Computed values

Within RPBE//r2SCAN+rVV10, the reaction H(g) → H(surface) on bare TiN(100) following hydrogen adsorption, 8.4 × 10¹⁴ cm⁻² H added (0.71 nm² cell) (remark: not checked against measurements; a rebuilt layer, which a real surface needn't reach) is found to have an average reaction energy from zero to this coverage of -2.17 eV.

Within ωB97M-V//ωB97X-D3(BJ), the gas-phase dissociation InO2⁺ → InO + O⁺ (remark: not checked against measurements; a ground state's spin is unsure; spin-contaminated) is found to have a ΔE of dissociation at 0 K of 6.57 eV.

Within r2SCAN meta-GGA, an O atom (bonded to 2 In, 1 Ga and 1 Zn; to 2 In and 1 Ga without the defect; 3.25 Å from the defect) at interstitial H (charge -1; as a hydroxyl; nearest metals In at 2.5 Å, Zn at 2.6 Å, Ga at 2.6 Å, In at 2.6 Å and In at 3.0 Å) in amorphous InGaZnO_x (In/Ga/Zn molar ratio 2/1/1) (remark: such values missed their lab check; a learned potential made the glass; it may ionize in a larger cell; metals trap two of the electrons, and in HSE06 such forms are almost never as stable as charge +1; includes a lasting rearrangement of the glass) is found to have a ¹⁷O quadrupole coupling constant (C_Q) of -1.68 MHz and an EFG tensor asymmetry of 0.33.

HfO₂ + 3.12 at.% Lu + 3.12 at.% Ta (cation basis), orthorhombic Pbca, antipolar (stress-free, one quasi-random Hf30LuTaO64 cell) was studied in HSE06 on r2SCAN+rVV10 geometries (remark: not checked against measurements), where its theoretical band gap Eg (counting any defect levels) equals 5.44 eV.

Within r2SCAN-D4//ωB97X-D3(BJ), the gas-phase dissociative ionization e⁻ + MoCl3(OMe) → MoCl2(OMe) + Cl⁺ + 2 e⁻ (remark: not checked against measurements) is found to have a thermodynamic energy threshold E_thr at 0 K of 16.61 eV.

Ta(HCl)(NH) adsorbed on N-terminated ε-TaN(10-11) was studied in optB88-vdW//rev-vdW-DF2 (remark: the same calculation in rev-vdW-DF2 missed its lab check; some starts fell apart, so it may be short-lived), where its E_f (vs. Ta(s), HCl(g), NH₃(g), H₂(g)) equals -0.99 eV.

Within r2SCAN+rVV10, Mo(CO)6 adsorbed on a full inhibitor layer of 1-hexyne (bound by BuCCH → C6H9* + ½ H2; 5.9 per nm²) on clean molybdenum (110) surface (1.54 nm² cell) (remark: not checked against measurements) is found to have an E_ads of the molecule (negative = bound) of -0.35 eV.

a rutile TiO₂/SnO₂ (110) superlattice (1 and 1 cation planes in turn, stress-free, space group Pm, the ideal rutile cell's axes a ≤ b) was studied in DFT-LDA (remark: the same calculation in PBEsol on the r2SCAN+rVV10 structure missed its lab check), where its electronic contribution to the permittivity along a equals 5.16, its optical dielectric constant along the b axis equals 5.16 and its c-axis electronic dielectric constant equals 6.26.

Within r2SCAN+rVV10, centrosymmetric orthorhombic (Pbcn) HfO₂ with Ti dopants on 6.25% of the metal sites (clamped to the polar phase's (001) plane at -2% biaxial strain, in its own lowest orientation, one quasi-random Hf30Ti2O64 cell) (remark: not checked against measurements) is found to have an energy difference from the polar Pca2_1 film, E − E_film(Pca2_1) of 7.7 meV per formula unit.

Within DFT (PBEsol), rock salt GaN with Sc on 50% of the cation sites (stress-free, one quasi-random Ga24Sc24N48 cell) (remark: the same calculation in r2SCAN+rVV10 missed its lab check) is found to have a ΔE relative to wurtzite of 119.5 meV per formula unit.

Within HSE06 on r2SCAN+rVV10 geometries, P42/nmc-phase HfO₂ with 6.25% Sc cation substitution, charge-compensated by vacancies on 1.56% of O sites, plus uncompensated vacancies on another 1.56% of O sites (stress-free, one quasi-random Hf30Sc2O62 cell) (remark: not checked against measurements; the tetragonal cell is distorted, and is tetragonal only on average) is found to have a highest occupied energy level vs. that of the polar Pca2_1 polymorph, aligned on the anions of 0.78 eV and a CBM position referenced to the CBM of the polar Pca21 phase, using anion alignment of 0.61 eV.

the reaction Ni(CH2CHCH2)* → Ni(CH2CCH2)* + H* on Ni-terminated δ-Ni2Si(100) (axes b < a < c) was studied in rev-vdW-DF2 (remark: the barrier may be too low, as DFT didn't follow the whole path), where its C-H separation at the saddle point for the dissociating bond equals 2.46 angstrom, its TS imaginary mode frequency with a frozen slab (absolute value) equals 270 cm⁻¹, its Bader charge on the adsorbate in the transition state (net) equals -0.45 e and its zero-point energy correction to the forward activation energy equals -0.17 eV.

Within harmonic transition-state theory on optB88-vdW//rev-vdW-DF2, NH₃* + I* → NH₂* + HI* on the Mo/N-terminated β-Mo₂N(001) surface (remark: the same calculation in rev-vdW-DF2 missed its lab check on barriers; the program warned about an electronic state) is found to have a common logarithm of the rate constant of the forward reaction in s⁻¹ per site, at 200 °C and unit coverages of -10.9, a common logarithm of the rate constant of the forward reaction in s⁻¹ per site, at 300 °C and unit coverages of -6.8 and a common logarithm of the rate constant of the forward reaction in s⁻¹ per site, at 400 °C and unit coverages of -3.9.

Within r2SCAN with HSE06 band edges, interstitial Cl (Clᵢ) in wurtzite BeO (remark: a lower state may be missing; the guest may have taken a host atom's site; such peaks were too low in GaN) is found to have a PL band maximum ħω_max for radiative capture of a CBM electron in charge state 0 of 2.79 eV.

gaseous MoF(NH2) (name: amidofluoromolybdenum) was studied in binary-encounter-Bethe (BEB) theory on Hartree-Fock orbitals with an ωB97M-V threshold (remark: not checked against measurements; Hartree-Fock's electronic state may differ from DFT's), where its total electron-impact ionization cross section at the peak equals 8.34 Å² and its electron energy at the ionization cross section maximum equals 84 eV.

the third transition state in the aqueous cleavage of the Al-O bond of Al(OH)2(H2O)-OSi(OH)3 (a cluster model of a silicate of Al) by HCl (3 further explicit waters, etchant at 1 mol/L, its parts already together, a path on which the metal first binds the new group; at this point: Al-O breaks) was studied in ωB97M-V/SMD//B3LYP-D4, where its Al-O WBO (bond to leaving group) equals 0.16, its IAO partial charge of the central Al equals 1.38 e and its IAO atomic charge on the departing O atom equals -0.87 e.

interstitial In in amorphous Al₃O₃N (charge +2, Fermi level at mid-gap, mean over cells' lowest sites) was studied in r2SCAN+rVV10 on r2SCAN geometries (remark: not checked against measurements; a learned potential made the glass), where its solution energy referenced to bulk In equals 1.95 eV and its formation energy with μ_In set to the energy of an isolated In atom equals -0.70 eV.

Within PBE0-D3(BJ)//ωB97X-D3(BJ), the gas-phase dissociation InH2(NiPr2) → InH(NiPr2) + H (remark: not checked against measurements) is found to have an energy required to break the bond at T = 0 K of 2.90 eV.

Within binary-encounter-Bethe (BEB) theory on Hartree-Fock orbitals with an ωB97M-V threshold, gaseous ReBr (name: rhenium monobromide) (remark: not checked against measurements; Hartree-Fock's electronic state may differ from DFT's; a ground state's spin is unsure) is found to have an electron collisional ionisation rate coefficient in a Maxwellian plasma with kT_e = 2 eV of 5.8e-16 m³/s, an electron collisional ionisation rate coefficient in a Maxwellian plasma with kT_e = 3 eV of 3.8e-15 m³/s, an electron collisional ionisation rate coefficient in a Maxwellian plasma with kT_e = 5 eV of 2e-14 m³/s and an electron collisional ionisation rate coefficient in a Maxwellian plasma with kT_e = 10 eV of 8.5e-14 m³/s.

a 4-atom Cu cluster on bare WC(0001), ending in W (unreacted with the surface) was studied in r2SCAN+rVV10 (remark: this method missed its lab check), where its energy of the heaped or upright form less the flat-lying form equals 1.02 eV.

the fragmentation of adsorbed AlH(CH₃)I into AlHI and CH₃ adspecies on Al-terminated Al₃Ti(110) was studied in harmonic transition-state theory on optB88-vdW//rev-vdW-DF2 (remark: the same calculation in rev-vdW-DF2 missed its lab check on barriers), where its log10(kf/s⁻¹) at 200 °C equals 7.7, its log10(kf/s⁻¹) at 300 °C equals 8.4, its log10(kf/s⁻¹) at 400 °C equals 8.9, its log10 of the site-normalized backward rate constant in s⁻¹ at unit coverages, 300 °C equals 11.8 and its reactive sticking coefficient at 300 °C (log10) equals 0.0.

La in place of Hf paired with a vacancy of O at the 180° domain wall on (100) in polar orthorhombic (Pca21) HfO2 (with the tetragonal pattern reversed and the polar layers in register, charge +1, defect at (0, 0, 0) and (0.25, -0.25, 0.25) of the non-polar parent's cell, 3-fold O site, one defect per 51 Å² of wall) was studied in r2SCAN on r2SCAN+rVV10 geometries (remark: not checked against measurements; the defect's form is only metastable; uncorrected for its images' field, which can attract the wall), where its magnitude of the energy change of the defect from one domain to the other equals 0.013 eV.

An H on metal at an O vacancy holding one H (charge +1) in non-crystalline Ga-Zn oxide of metal composition Ga:Zn = 1:1 was studied in r2SCAN meta-GGA (remark: such values missed their lab check, which had only other elements; a learned potential made the glass; some sites include a lasting rearrangement of the glass), where its absolute ²H quadrupole coupling constant C_Q, averaged over 6 sites equals 0.068 MHz, its ²H nuclear quadrupole coupling constant C_Q (absolute value, minimum over 6 sites) equals 0.053 MHz, its ²H quadrupole coupling e²qQ/h (C_Q), largest magnitude among 6 sites equals 0.106 MHz and its 1σ dispersion in the magnitude of C_Q (e²qQ/h) for ²H over 6 sites equals 0.019 MHz.

A C atom (in C3H9Si; bonded to 3 H and Si; one of 2 alike) of reacted SiMe3Cl (split into C3H9Si (on Si and Ti) and Cl (on Ti)) on pristine (001) facet of C54-type TiSi₂ (coverage 0.64 per nm²) was studied in r2SCAN+rVV10 (remark: the thin slab distorts; the surface is metastable, as it has a lower form; other products may be lower), where its internuclear distance of the carbon-hydrogen bond equals 1.09 angstrom, its internuclear distance of the carbon-silicon bond equals 1.88 angstrom and its z coordinate relative to the highest non-hydrogen atom of the slab without adsorbate equals 3.3 angstrom.

gaseous NbO(NH2) (name: amidooxoniobium) was studied in CCSD(T)//ωB97X-D3(BJ) (remark: not checked against measurements), where its vertical ionization potential equals 7.00 eV, its adiabatic IP equals 6.77 eV and its E(neutral) − E(anion) with both at the neutral equilibrium geometry equals 0.97 eV.

Within scalar-relativistic LDA, a single gas-phase pair of neutral In and Tl atoms (lowest electronic state found, spin-unrestricted) (remark: unlike r2SCAN's) is found to have a N↑ − N↓ at 0.4 Å separation of 0.00.

the gas-phase NbF₅ + Al(C₂H₅)₃ ligand-exchange product complex before dissociation into Nb(C₂H₅)F₄ and Al(C₂H₅)₂F (singlet) was studied in ωB97M-V//ωB97X-D3(BJ) (remark: not checked against measurements), where its 298 K enthalpy referenced to the isolated reactants equals -180.8 kJ mol⁻¹.

Within harmonic transition-state theory on rev-vdW-DF2, the reaction AlH2(hfac)* → AlH2* + hfac* on Rh(111) (hfac: hexafluoroacetylacetonate) (remark: this method missed its lab check on barriers; a bond is so stretched that an adsorbate may be little more than its pieces; only an estimate, as no saddle converged) is found to have a log10 of the site-normalized backward rate constant in s⁻¹ at unit coverages, 300 °C of 8.3.

perovskite-phase CaTiO₃ ((001) film at -2% biaxial strain, space group Pm, pseudocubic axes a ≤ b, single domain at 0 K and fixed strain) was studied in DFT (PBEsol) (remark: the same calculation in r2SCAN+rVV10 missed its lab check; functionals disagree over twofold along one direction; the cell is polar, so this may be a frozen ferroelectric's response; r2SCAN+rVV10 overestimates undoped CaTiO3's permittivity), where its mean static relative permittivity equals 71.1, its zero-frequency dielectric constant for E ⊥ film plane equals 58.6, its static k-value in the a direction equals 76.6, its static permittivity εb equals 78.1 and its total (ionic + electronic) dielectric constant in the c direction equals 58.6.

Within a collision-limit estimate on r2SCAN-D4//PBE0-D3(BJ), the gas-phase reaction SnCl2(AsH3) → SnCl2 + AsH3 (remark: not checked against measurements; at the collision or kT/h limit) is found to have a common logarithm of an upper bound on the high-pressure-limit rate constant in s⁻¹ at 300 °C of 13.1.

Within ωB97X-D3(BJ), gaseous 2-C5F8⁺ (doublet, cation of: octafluoro-2-pentyne) is found to have a r_min(C–F bond) of 1.284 angstrom, a r_max(C–F) of 1.331 angstrom, a shortest distance between two bonded carbon atoms of 1.214 angstrom and a maximum carbon-carbon bond distance of 2.127 angstrom.

A Zn atom (neighbours O at 1.98, 1.99, 1.99 and 2.04 Å; nearest metal Zn at 2.71 Å; 2.05 Å from the defect) at an O vacancy (charge +2; the missing O was bonded to 4 Zn; nearest metals Zn at 1.7 Å, Zn at 2.1 Å, Zn at 2.9 Å, Zn at 2.9 Å and Zn at 3.0 Å) in non-crystalline In-Zn oxide of metal composition In:Zn = 1:5 was studied in LAK on r2SCAN geometries (remark: such values missed their lab check; a learned potential made the glass), where its nuclear quadrupole coupling constant C_Q of ⁶⁷Zn equals -12.2 MHz and its EFG tensor asymmetry equals 0.66.